Computed values

Calculations on a thin (101)-oriented layer of Sc3PdGa2 (~9 Å slab cut parallel to {310} of the cubic parent structure, with Pb occupying the outermost Ga sites) with DFT (PBEsol) yield a near-Fermi-level density of states (DOS, window half-width ≈ 0.2 eV) of 0.748 states/eV per atom. With optPBE-vdW, we obtain for the Mn2Ga2Sn(0001) surface (P-3m1, no. 164) (9.9 Å slab) (remark: doubtful) a workfunction of 4.5 eV. Calculations on the Au_{Ru} defect (14-fold site) in CaNb2Ru3 (P4/mmm, no. 123) (1 of 12 replaced) with HSE06 hybrid DFT yield a near-Fermi-level density of states (DOS, window half-width ≈ 0.4 eV) of 0.337 states/eV per atom. With AM05, we obtain for the Ga_{Ge} defect in Ni5GeSi (P4/mmm, no. 123) (1 of 4 replaced) (remark: doubtful: it includes the strain energy of another functional's geometry) a substitution energy of 0.1 eV.